Si(100)-(2×1) slab, one OH plus one H per dimer, every OH on the same row side, after Cl substitution of 0.8 OH per square nanometre, removal of one surface atom as SiCl(g), 1.18 nm² cell by RPBE//r2SCAN+rVV10 (remark: not checked against measurements; an upper bound) -> lowest-energy removal cost among the sites examined, any ligands taken off the surface 5.22 eV